Computed values

amorphous SiO<sub>2</sub> surface with an OH density of 4.1 nm⁻², reaction O-H* + MoOCl4 → O-MoOCl3* + HCl at a full inhibitor layer of bis(dimethylamino)dimethylsilane (bound by SiMe2(NMe2)2 + H* → SiC4H12N* + C2H7N; 2.1 per nm²), less one molecule per cell,, 1.45 nm² cell by r2SCAN+rVV10 (remark: one patch of a glass that a learned potential made; the reference layer relaxed to a lower form; the slab has a lower form) → transition-state H–Cl distance (reacting atoms) 1.47 Å, transition-state Mo–O distance (reacting atoms) 2.10 Å, transition-state O–H distance (reacting atoms) 1.33 Å, transition-state Mo–Cl distance (reacting atoms) 2.89 Å
a-Si<sub>3</sub>N<sub>4</sub> surface bearing 4.3 NH<sub>2</sub> groups and 4.3 NH groups per nm², reaction [C2H4S2]H* + MoCl5 → [C2H4S2]MoCl4* + HCl at a full inhibitor layer of 1,2-ethanedithiol (bound by ethanedithiol + NH2* → C2H5S2* + NH3; 3.4 per nm²), less one molecule per cell,, 1.16 nm² cell by r2SCAN+rVV10 (remark: one patch of a glass that a learned potential made; the reference layer relaxed to a lower form; the slab has a lower form) → transition-state H–Cl distance (reacting atoms) 1.48 Å, transition-state Mo–S distance (reacting atoms) 2.45 Å, transition-state S–H distance (reacting atoms) 1.70 Å, transition-state Mo–Cl distance (reacting atoms) 2.76 Å
Cu<sub>2</sub>O(100) with 5.6×10¹⁴ cm⁻² bridging OH (copper native oxide model), reaction O-H* + MoCl5 → O-MoCl4* + HCl at a full inhibitor layer of aniline (bound by aniline + OH* → C6H6N* + H2O; 4.2 per nm²), 1.43 nm² cell by r2SCAN+rVV10 → transition-state H–Cl distance (reacting atoms) 1.38 Å, transition-state Mo–O distance (reacting atoms) 1.85 Å, transition-state O–H distance (reacting atoms) 1.51 Å, transition-state Mo–Cl distance (reacting atoms) 2.74 Å
amorphous Ta<sub>2</sub>O<sub>5</sub> surface with an OH density of 4.7 nm⁻², reaction O-H* + HfCl4 → O-HfCl3* + HCl at a full inhibitor layer of trimethoxy(propyl)silane (bound by Si(nPr)(OMe)3 + H* → SiC5H13O2* + CH4O; 1.6 per nm²), 1.27 nm² cell by r2SCAN+rVV10 (remark: one patch of a glass that a learned potential made; the slab has a lower form) → transition-state H–Cl distance (reacting atoms) 1.49 Å, transition-state Hf–O distance (reacting atoms) 2.01 Å, transition-state O–H distance (reacting atoms) 1.27 Å, transition-state Hf–Cl distance (reacting atoms) 3.23 Å
amorphous HfO<sub>2</sub> surface with an OH density of 6.7 nm⁻², reaction O-H* + HfCl4 → O-HfCl3* + HCl at a full inhibitor layer of trimethoxy(phenyl)silane (bound by SiPh(OMe)3 + H* → SiC8H11O2* + CH4O; 2.5 per nm²), 1.19 nm² cell by r2SCAN+rVV10 (remark: an unconfirmed saddle; one patch of a glass that a learned potential made; other bonds change too) → transition-state H–Cl distance (reacting atoms) 1.37 Å, transition-state Hf–O distance (reacting atoms) 1.95 Å, transition-state O···H separation, minimum of 3 reacting pairs 0.98 Å, longest of the 3 reacting O–H distances at the transition state 2.12 Å, transition-state Hf–Cl distance (reacting atoms) 4.38 Å
amorphous Al<sub>2</sub>O<sub>3</sub> surface with an OH density of 7.2 nm⁻², reaction O-H* + HfCl4 → O-HfCl3* + HCl at a full inhibitor layer of acetylacetone (enol) (bound by Hacac + OH* → C5H7O2* + H2O; 3.6 per nm²), 1.11 nm² cell by r2SCAN+rVV10 (remark: one patch of a glass that a learned potential made; the slab has a lower form) → transition-state H–Cl distance (reacting atoms) 1.32 Å, transition-state Hf–O distance (reacting atoms) 2.09 Å, transition-state O–H distance (reacting atoms) 1.79 Å, transition-state Hf–Cl distance (reacting atoms) 2.99 Å
hydroxylated monoclinic ZrO2(-111), with 4.5 bridging OH per nm², reaction [C4H8O]H* + MoO2Cl2 → [C4H8O]MoO2Cl* + HCl at a full inhibitor layer of butanal (bound by butanal + H* → C4H9O*; 3.0 per nm²), 1.33 nm² cell by r2SCAN+rVV10 → transition-state H–Cl distance (reacting atoms) 1.56 Å, transition-state Mo–O distance (reacting atoms) 2.25 Å, transition-state O–H distance (reacting atoms) 1.19 Å, transition-state Mo–Cl distance (reacting atoms) 3.09 Å
clean TiN (100) facet, reaction [C4H9O3P]H* + MoOCl4 → [C4H9O3P]MoOCl3* + HCl at a full inhibitor layer of butylphosphonic acid (bound by BuPO3H2 → PC4H10O3* + ½ H2; 5.6 per nm²), less one molecule per cell,, 1.78 nm² cell by r2SCAN+rVV10 → transition-state H–Cl distance (reacting atoms) 1.72 Å, transition-state Mo–O distance (reacting atoms) 2.44 Å, transition-state O–H distance (reacting atoms) 1.06 Å, transition-state Mo–Cl distance (reacting atoms) 3.00 Å
amorphous TiO<sub>2</sub> surface with an OH density of 4.1 nm⁻², reaction O-H* + HfCl4 → O-HfCl3* + HCl at a full inhibitor layer of acetylacetone (enol) (bound by Hacac + OH* → C5H7O2* + H2O; 2.0 per nm²), less one molecule per cell,, 1.46 nm² cell by r2SCAN+rVV10 (remark: one patch of a glass that a learned potential made) → transition-state H–Cl distance (reacting atoms) 1.61 Å, transition-state Hf–O distance (reacting atoms) 2.34 Å, transition-state O–H distance (reacting atoms) 1.13 Å, transition-state Hf–Cl distance (reacting atoms) 3.10 Å
clean C54-TiSi<sub>2</sub>(001) surface, reaction [C4H9O3P]H* + HfCl4 → [C4H9O3P]HfCl3* + HCl at a full inhibitor layer of butylphosphonic acid (bound by BuPO3H2 → PC4H10O3* + H*; 3.8 per nm²), 1.57 nm² cell by r2SCAN+rVV10 (remark: the slab has a lower form) → transition-state H–Cl distance (reacting atoms) 1.33 Å, transition-state Hf–O distance (reacting atoms) 2.13 Å, transition-state O–H distance (reacting atoms) 1.70 Å, transition-state Hf–Cl distance (reacting atoms) 2.77 Å
bare Pt(111) slab, reaction [C2H4O]H* + MoO2Cl2 → [C2H4O]MoO2Cl* + HCl at a full inhibitor layer of ethanol (bound by EtOH → C2H5O* + ½ H2; 4.2 per nm²), less one molecule per cell,, 1.67 nm² cell by r2SCAN+rVV10 (remark: an unconfirmed saddle) → transition-state H–Cl distance (reacting atoms) 1.47 Å, transition-state Mo–O distance (reacting atoms) 2.03 Å, transition-state O–H distance (reacting atoms) 1.31 Å, transition-state Mo–Cl distance (reacting atoms) 2.88 Å
amorphous WO<sub>3</sub> with 4.1 OH/nm² (model of the native oxide on W), reaction O-H* + MoO2Cl2 → O-MoO2Cl* + HCl at a full inhibitor layer of acetic acid (bound by AcOH + OH* → C2H3O2* + H2O; 3.4 per nm²), less one molecule per cell,, 1.46 nm² cell by r2SCAN+rVV10 (remark: one patch of a glass that a learned potential made) → transition-state H–Cl distance (reacting atoms) 1.46 Å, transition-state Mo–O distance (reacting atoms) 2.15 Å, transition-state O–H distance (reacting atoms) 1.34 Å, transition-state Mo–Cl distance (reacting atoms) 2.79 Å